Mo3Sb7 (space group Im-3m) / r2SCAN meta-GGA / cohesive energy 3.45 eV per atom